DFT results

Formula; Case; Functional; Remark; IP_vert [eV]; Ionization energy (adiabatic) [eV]
gaseous SiH3(NEt2); name: (diethylamino)silane; CCSD(T)//ωB97X-D3(BJ); not checked against measurements; 8.40; 7.91